Computed values

We ran r2SCAN on Y5Ir2O12 (C2/m) and found that its modulus of rigidity is 70 GPa and its modulus of elasticity is 183 GPa.

When the (100) surface plane of Ag3 F7 In1 (Cm, no. 8) is calculated with the study of adsorption in HSE06 (starting from r²SCAN+rVV10's structures), the energy of adsorption of CO from the Heyd–Scuseria–Ernzerhof (HSE06) functional is -0.42 eV.

We ran r2SCAN on the (132) surface plane of Al6 Fe5 Mn1 (Cmmm, no. 65) and found that its electron work function is 4.70 eV.

We ran r²SCAN+rVV10 on the (001) surface plane of Bi1 Ca1 O6 Sr1 Tb1 (P-1, no. 2) (remark: from the mean of two faces 0.9 eV apart; about 1.0 eV more on a face of like energy; 4f levels left out) and found that its EA (semi-local DFT) is 2.80 eV and its ionization potential (semilocal DFT) is 5.49 eV.